DFT results

Crystal, Symmetry, Theory, Result, experimental value
BaSn(PO₄)₂, "R-3, rhombohedral", HSE06, calculated band gap 5.91 eV, "BaSn(PO4)2 (C2/m): optical gap = 3.65 eV (UV absorption edge, UV-Vis absorption)"
zircon-type ScAsO₄, "I4₁/amd, tetragonal", HSE06, calculated band gap 6.03 eV, -
CuHgSBr, "Pmma, orthorhombic", HSE06, calculated lowest direct bandgap 1.95 eV, -
Sc₂RhH₂, "I4/mmm, tetragonal", r2SCAN+rVV10, formation energy from the elements -0.84 eV per atom, -
ThRuBe, "P-6m2, hexagonal", PBEsol, resistivity ρ at 300 K 130.4 μΩ-cm, -
Ir₃In₂S₂, "R-3m, rhombohedral", r²SCAN, formation energy from the elements -0.40 eV per atom, -
KAuTe, "P6₃/mmc, hexagonal", r2SCAN+rVV10, formation energy from the elements -0.73 eV per atom, -
TaVO5, Pnma, "r2SCAN, at 0 K, by one route", spontaneous electric polarisation (P_s) 0.0 μC/cm2, -
CuPt-type InGaAs₂, -, HSE06, formation energy from the elements -0.37 eV per atom, -
KH₂PO₄, "I4cm, tetragonal", r2SCAN+rVV10, theoretical density 2.26 g cm⁻³; atomization energy per atom 4.52 eV per atom, KH2PO4 (I-42d): density = 2.338 g/cm³ (298 K)
BaBeTiO₄, "P3, trigonal", r2SCAN+rVV10, calculated band gap 3.91 eV, -
NiAs-type NiBi, -, PBEsol, net spin moment 0.00 Bohr magnetons per atom, -